First-principles data

[PET-MAD-S 1.6 (machine-learned potential)] K2ZrBr5I (I4mm): heat of formation = -1.9 eV per atom
[N12] KInO2 (P6_3/mmc, #194), +1% equibiaxial strain in (11-20): lowest ω_opt(Γ) (< 0 if imaginary) = 33.67 cm-1, ⟨ε_∞⟩ = 3.712, isotropically averaged refractive index n(λ → ∞) = 1.927